Compound	Space group	Case	Method	Remark	Computed bandgap energy [eV]	measured
GaAl3As4	P3m1	-	DD-PBE0	-	1.79	Ga0.25Al0.75As (alloy, F-43m): band gap 2.0 eV (300 K, indirect, Schottky barrier photoresponse)
hexagonal Au2Pd3Sr	No. 191	-	DFT-LDA	-	0.00	-
monoclinic Cu4K2Na2Se3Te	No. 8	-	HSE	-	1.04	-
monoclinic HfLi2Se5Sr2	No. 12	-	r²SCAN	-	1.05	-
monoclinic AlIn3Sb4	No. 6	-	optB88-vdW	-	0.00	-
stannite Cu2ZnSiTe4	I-42m	+1.5% uniaxial strain along [110], other dimensions held	GGA-PBEsol	doubtful: the gap is so narrow that the bands may be crossed or inverted	0.07	unstrained Cu2ZnSiTe4 (tetragonal, I-42m): band gap 1.47 eV
CsYSSe	R3m	-	HSE	-	2.90	-
tetragonal Bi2CdSi	No. 122	+2% [100] uniaxial strain	DFT-LDA	-	0.00	-
monoclinic Pb3Si5	No. 8	-	HSE	-	0.00	-
tetragonal Li5PS	No. 123	-	GGA-PBEsol	-	1.38	-
zinc-blende BP	No. 216	-1.6% [001] uniaxial strain	GGA-PBEsol	-	0.81	unstrained BP (F-43m): band gap 2.0 eV (298 K)
tetragonal GeSi2	No. 141	(001)-plane biaxial strain: +0.8%	HSE	-	0.94	-